- HfZnN<sub>2</sub> [P3m1], temperature: 600, carriers: electrons, doping: 19: DFT (r2SCAN) mobility of electrons at 600 K by AMSET along the second-best axis 10 cm²/(V s), share of polar phonons in the pure crystal's scattering of electrons at 600 K 86 %, rate at which polar phonons scatter electrons in the pure crystal at 600 K 182.2 per ps, mobility with 10¹⁹ electrons per cm³ at 600 K by AMSET 7 cm²/(V s), conductivity with 10¹⁹ electrons per cm³ at 600 K by AMSET 11 S/cm, peak power factor with electrons at 600 K by AMSET along the best axis 34.5 μW/(cm K²)
- β-gallium selenide, temperature: 600, carriers: electrons, doping: 19: DFT (r2SCAN) mobility of electrons at 600 K by AMSET along the second-best axis 60 cm²/(V s), share of polar phonons in the pure crystal's scattering of electrons at 600 K 91 %, rate at which polar phonons scatter electrons in the pure crystal at 600 K 76.0 per ps, mobility with 10¹⁹ electrons per cm³ at 600 K by AMSET 41 cm²/(V s), conductivity with 10¹⁹ electrons per cm³ at 600 K by AMSET 66 S/cm, peak power factor with electrons at 600 K by AMSET along the best axis 43.8 μW/(cm K²)
- Pd<sub>3</sub>Ta<sub>2</sub>Se<sub>8</sub> [Pbam], temperature: 600, carriers: electrons, doping: 19: DFT (r2SCAN) mobility of electrons at 600 K by AMSET along the second-best axis 74 cm²/(V s), share of polar phonons in the pure crystal's scattering of electrons at 600 K 95 %, rate at which polar phonons scatter electrons in the pure crystal at 600 K 38.0 per ps, mobility with 10¹⁹ electrons per cm³ at 600 K by AMSET 52 cm²/(V s), conductivity with 10¹⁹ electrons per cm³ at 600 K by AMSET 83 S/cm, peak power factor with electrons at 600 K by AMSET along the best axis 57.8 μW/(cm K²)
- IrBiS [P2<sub>1</sub>3], temperature: 600, carriers: electrons, doping: 19: DFT (r2SCAN) mobility of electrons at 600 K by AMSET along the second-best axis 45 cm²/(V s), share of polar phonons in the pure crystal's scattering of electrons at 600 K 87 %, rate at which polar phonons scatter electrons in the pure crystal at 600 K 42.8 per ps, mobility with 10¹⁹ electrons per cm³ at 600 K by AMSET 39 cm²/(V s), conductivity with 10¹⁹ electrons per cm³ at 600 K by AMSET 62 S/cm, peak power factor with electrons at 600 K by AMSET along the best axis 75.6 μW/(cm K²)
- HgCu<sub>2</sub>SiTe<sub>2</sub>S<sub>2</sub> [C2], temperature: 600, carriers: electrons, doping: 19: DFT (r2SCAN) mobility of electrons at 600 K by AMSET along the second-best axis 169 cm²/(V s), share of polar phonons in the pure crystal's scattering of electrons at 600 K 93 %, rate at which polar phonons scatter electrons in the pure crystal at 600 K 58.0 per ps, mobility with 10¹⁹ electrons per cm³ at 600 K by AMSET 105 cm²/(V s), conductivity with 10¹⁹ electrons per cm³ at 600 K by AMSET 168 S/cm, ratio of the best axis's peak power factor with electrons at 600 K by AMSET to the worst axis's at that doping 2.1
- Zn<sub>2</sub>CaAs<sub>2</sub> [P-3m1], temperature: 600, carriers: electrons, doping: 19: DFT (r2SCAN) mobility of electrons at 600 K by AMSET along the second-best axis 146 cm²/(V s), share of polar phonons in the pure crystal's scattering of electrons at 600 K 90 %, rate at which polar phonons scatter electrons in the pure crystal at 600 K 79.0 per ps, mobility with 10¹⁹ electrons per cm³ at 600 K by AMSET 83 cm²/(V s), conductivity with 10¹⁹ electrons per cm³ at 600 K by AMSET 133 S/cm, peak power factor with electrons at 600 K by AMSET along the best axis 32.7 μW/(cm K²)